Simulation summary

We ran DFT-PBEsol on trigonal AlAsGa₃Sb₃ [P3m1] and found that its lowest ω_opt(Γ) (< 0 if imaginary) is 36.54 cm^-1.
We ran Stillinger-Weber (force field) on orthorhombic CdSe₄TeZn₄ [Imm2] (at 1.5 gigapascals) and found that its lowest ω_opt(Γ) (< 0 if imaginary) is 49.22 cm^-1.
We ran DFT (r2SCAN) on orthorhombic Ag₂RuW [Cmcm] and found that its lowest ω_opt(Γ) (< 0 if imaginary) is -58.83 cm^-1.
When tetragonal Ga₂LaLuZr [I4̄m2] (at 2 gigapascals) is calculated with hybrid DFT (HSE06), the lowest ω_opt(Γ) (< 0 if imaginary) is 87.96 cm^-1.
When tetragonal BaFSe₂Y [P4/mmm] (-2% equibiaxial strain in (001)) is calculated with DFT-PBEsol, the lowest ω_opt(Γ) (< 0 if imaginary) is 37.39 cm^-1, the average electronic part of the relative permittivity is 5.928, the mean long-wavelength refractive index is 2.435 and the n_e − n_o is -0.403.
When monoclinic Hf₂ReS₄Se₄Ta [C2/m] is calculated with rVV10, the lowest ω_opt(Γ) (< 0 if imaginary) is -103.0 cm^-1.
We ran r²SCAN+D3(BJ)-ATM on cubic AlAsO₆Sr₂ [Fm3̄m] (uniaxial [111] strain of -1%) and found that its lowest ω_opt(Γ) (< 0 if imaginary) is 125.6 cm^-1, its average electronic part of the relative permittivity is 3.781, its mean long-wavelength refractive index is 1.944 and its n_e − n_o is -0.004.
When orthorhombic copper germanium sulphide (Cu₂GeS₃) [Imm2] (uniaxial [001] strain of +1.2%) is calculated with CHGNet 0.3.0 (machine-learned potential), the lowest ω_opt(Γ) (< 0 if imaginary) is 17.75 cm^-1.
When tetragonal Ag₂CuSiTe₄ [I4̄2m] is calculated with DFT (r2SCAN), the lowest ω_opt(Γ) (< 0 if imaginary) is 46.76 cm^-1.
When hexagonal AlGaInN₃ [P6₃mc] is calculated with DFT (r2SCAN), the lowest ω_opt(Γ) (< 0 if imaginary) is 56.83 cm^-1, the average electronic part of the relative permittivity is 5.684 and the mean long-wavelength refractive index is 2.384.
When Zn6SeSTe4 [I222] (-2.4% biaxial strain in the (010) plane, other dimensions held) is calculated with Stillinger-Weber (force field) (remark: doubtful: it relaxed to a cell whose proportions differ from the given one's by over 8%), the lowest ω_opt(Γ) (< 0 if imaginary) is 43.49 cm^-1.
When SrMgAuSi2 [I-4m2] is calculated with PET-OMat-S (machine-learned potential), the lowest ω_opt(Γ) (< 0 if imaginary) is 81.58 cm^-1.